Simulation summary

crystal	space group	system	theory	remark	isotropic hyperfine constant a$_{iso}$ of lutetium-175 [MHz]	anisotropic ¹⁷⁵Lu hyperfine constant b (A∥ = a + 2b) [MHz]
monoclinic HfO2	P21/c	Lu on Hf's site next to Sn on Hf's site, charge +1, spin 1, about C1 symmetry, nucleus: Lu with 7 O at 2.19 to 2.38 Å, part of the defect, 2.23 Å from the atom with the most spin	r²SCAN on HSE06 geometries	the isotropic part lacks core polarization	11.6	7.35